Calculated properties

pair of neutral Kr and Sr atoms in vacuum, lowest state found, E(AB) − E(A) − E(B) by scalar-relativistic ωB97M-V (remark: not checked against measurements) → potential energy of interaction with the atoms 3.5 Å apart 0.131 eV, potential energy of interaction with the atoms 3.75 Å apart 0.065 eV, potential energy of interaction with the atoms 4 Å apart 0.025 eV
pair of neutral Te and Ba atoms in vacuum, lowest state found, E(AB) − E(A) − E(B) by scalar-relativistic CCSD(T) (remark: not checked against measurements) → potential energy of interaction with the atoms 0.4 Å apart 7205.9 eV, potential energy of interaction with the atoms 0.45 Å apart 5166.6 eV, potential energy of interaction with the atoms 0.5 Å apart 3793.9 eV, potential energy of interaction with the atoms 0.6 Å apart 2096.6 eV, potential energy of interaction with the atoms 0.7 Å apart 1266.0 eV, potential energy of interaction with the atoms 0.8 Å apart 808.6 eV
pair of neutral V and Zn atoms in vacuum, lowest state found, E(AB) − E(A) − E(B) by scalar-relativistic Hartree-Fock (remark: not checked against measurements) → potential energy of interaction with the atoms 2 Å apart 2.784 eV, potential energy of interaction with the atoms 2.2 Å apart 1.586 eV, potential energy of interaction with the atoms 2.4 Å apart 0.978 eV
pair of neutral H and Cs atoms in vacuum, lowest state found, E(AB) − E(A) − E(B) by scalar-relativistic MP2 (remark: not checked against measurements) → potential energy of interaction with the atoms 0.7 Å apart 58.32 eV, potential energy of interaction with the atoms 0.8 Å apart 38.13 eV, potential energy of interaction with the atoms 0.9 Å apart 25.20 eV, potential energy of interaction with the atoms 1 Å apart 17.02 eV, potential energy of interaction with the atoms 1.1 Å apart 11.80 eV, potential energy of interaction with the atoms 1.2 Å apart 8.317 eV
pair of neutral Mn and Br atoms in vacuum, lowest state found, E(AB) − E(A) − E(B) by scalar-relativistic CCSD(T) (remark: not checked against measurements) → potential energy of interaction with the atoms 0.9 Å apart 180.8 eV, potential energy of interaction with the atoms 1.1 Å apart 71.99 eV, potential energy of interaction with the atoms 1.2 Å apart 46.06 eV, potential energy of interaction with the atoms 1.3 Å apart 29.18 eV, potential energy of interaction with the atoms 1.4 Å apart 18.19 eV, potential energy of interaction with the atoms 1.5 Å apart 10.90 eV
an isolated pair of neutral Ga and Xe atoms, lowest electronic state found, relative to the separate atoms by scalar-relativistic CCSD(T) (remark: not checked against measurements) → potential energy of interaction with the atoms 2.2 Å apart 2.791 eV, potential energy of interaction with the atoms 2.4 Å apart 1.464 eV, potential energy of interaction with the atoms 2.6 Å apart 0.751 eV, potential energy of interaction with the atoms 2.8 Å apart 0.365 eV, potential energy of interaction with the atoms 3 Å apart 0.158 eV, potential energy of interaction with the atoms 3.25 Å apart 0.032 eV
an isolated pair of neutral Ne and Au atoms, lowest electronic state found, relative to the separate atoms by scalar-relativistic CCSD(T) (remark: not checked against measurements) → potential energy of interaction with the atoms 2.2 Å apart 0.673 eV, potential energy of interaction with the atoms 2.4 Å apart 0.335 eV, potential energy of interaction with the atoms 2.6 Å apart 0.161 eV, potential energy of interaction with the atoms 2.8 Å apart 0.072 eV
pair of neutral Al and Hg atoms in vacuum, lowest state found, E(AB) − E(A) − E(B) by scalar-relativistic ωB97M-V (remark: not checked against measurements) → potential energy of interaction with the atoms 0.25 Å apart 9759.2 eV, potential energy of interaction with the atoms 0.3 Å apart 6261.5 eV, potential energy of interaction with the atoms 0.35 Å apart 4223.7 eV, potential energy of interaction with the atoms 0.4 Å apart 2951.5 eV, potential energy of interaction with the atoms 0.45 Å apart 2107.7 eV, potential energy of interaction with the atoms 0.5 Å apart 1531.2 eV
homonuclear pair of neutral iron atoms in isolation, lowest state found, E(AB) − E(A) − E(B) by scalar-relativistic PBE0 (remark: not checked against measurements) → potential energy of interaction with the atoms 1.2 Å apart 18.44 eV, potential energy of interaction with the atoms 1.3 Å apart 11.01 eV, potential energy of interaction with the atoms 1.4 Å apart 6.984 eV, potential energy of interaction with the atoms 1.5 Å apart 4.389 eV, potential energy of interaction with the atoms 1.6 Å apart 2.725 eV, potential energy of interaction with the atoms 1.8 Å apart 0.548 eV
pair of neutral Br and Cd atoms in vacuum, lowest state found, E(AB) − E(A) − E(B) by scalar-relativistic ωB97M-V (remark: not checked against measurements) → potential energy of interaction with the atoms 0.3 Å apart 10116.1 eV, potential energy of interaction with the atoms 0.35 Å apart 6841.2 eV, potential energy of interaction with the atoms 0.4 Å apart 4853.5 eV, potential energy of interaction with the atoms 0.45 Å apart 3423.6 eV, potential energy of interaction with the atoms 0.5 Å apart 2455.6 eV, potential energy of interaction with the atoms 0.6 Å apart 1374.6 eV
pair of neutral Zn and W atoms in vacuum, lowest state found, E(AB) − E(A) − E(B) by scalar-relativistic r2SCAN (remark: not checked against measurements; lacks spin-orbit coupling, which matters here) → potential energy of interaction with the atoms 1.6 Å apart 12.01 eV, potential energy of interaction with the atoms 1.8 Å apart 4.974 eV, potential energy of interaction with the atoms 2 Å apart 1.573 eV, potential energy of interaction with the atoms 2.2 Å apart 0.049 eV, potential energy of interaction with the atoms 2.4 Å apart -0.551 eV
pair of neutral Ne and Ta atoms in vacuum, lowest state found, E(AB) − E(A) − E(B) by scalar-relativistic r2SCAN (remark: not checked against measurements; lacks spin-orbit coupling, which matters here) → potential energy of interaction with the atoms 0.8 Å apart 193.2 eV, potential energy of interaction with the atoms 0.9 Å apart 119.5 eV, potential energy of interaction with the atoms 1 Å apart 76.18 eV, potential energy of interaction with the atoms 1.1 Å apart 49.22 eV, potential energy of interaction with the atoms 1.2 Å apart 31.95 eV, potential energy of interaction with the atoms 1.3 Å apart 20.80 eV
pair of neutral H and Se atoms in vacuum, lowest state found, E(AB) − E(A) − E(B) by scalar-relativistic CCSD(T) (remark: not checked against measurements) → potential energy of interaction with the atoms 0.05 Å apart 6614.7 eV, potential energy of interaction with the atoms 0.07 Å apart 4147.6 eV, potential energy of interaction with the atoms 0.1 Å apart 2435.7 eV, potential energy of interaction with the atoms 0.125 Å apart 1701.8 eV, potential energy of interaction with the atoms 0.15 Å apart 1241.3 eV, potential energy of interaction with the atoms 0.2 Å apart 712.0 eV
homonuclear pair of neutral boron atoms in isolation, lowest state found, E(AB) − E(A) − E(B) by scalar-relativistic r2SCAN (remark: not checked against measurements) → potential energy of interaction with the atoms 0.25 Å apart 443.7 eV, potential energy of interaction with the atoms 0.3 Å apart 296.9 eV, potential energy of interaction with the atoms 0.35 Å apart 205.9 eV, potential energy of interaction with the atoms 0.4 Å apart 147.7 eV, potential energy of interaction with the atoms 0.45 Å apart 109.4 eV, potential energy of interaction with the atoms 0.5 Å apart 83.42 eV
pair of neutral Al and Ba atoms in vacuum, lowest state found, E(AB) − E(A) − E(B) by scalar-relativistic ωB97M-V (remark: not checked against measurements) → potential energy of interaction with the atoms 0.6 Å apart 791.1 eV, potential energy of interaction with the atoms 0.7 Å apart 482.2 eV, potential energy of interaction with the atoms 0.8 Å apart 302.8 eV, potential energy of interaction with the atoms 0.9 Å apart 200.5 eV, potential energy of interaction with the atoms 1 Å apart 139.7 eV, potential energy of interaction with the atoms 1.1 Å apart 100.5 eV
pair of neutral Co and As atoms in vacuum, lowest state found, E(AB) − E(A) − E(B) by scalar-relativistic r2SCAN (remark: not checked against measurements; r2SCAN's free Co atom has a configuration that isn't the lowest in CCSD(T)) → potential energy of interaction with the atoms 0.9 Å apart 164.0 eV, potential energy of interaction with the atoms 1 Å apart 97.32 eV, potential energy of interaction with the atoms 1.1 Å apart 58.70 eV, potential energy of interaction with the atoms 1.2 Å apart 35.45 eV, potential energy of interaction with the atoms 1.3 Å apart 21.00 eV, potential energy of interaction with the atoms 1.4 Å apart 11.94 eV